Computed values

CoWF6 in R-3, on the lattice of MnWF6 by PBEsol (remark: doubtful) -> average distance from the Co site to its 6 nearest neighbors 2.049 Å
CoGeSTe in Cm by PBEsol -> average distance from the Co site to its 6 nearest neighbors 2.484 Å
Li2AlCoO4 in P2/m by HSE06 -> average distance from the Co site to its 6 nearest neighbors 1.913 Å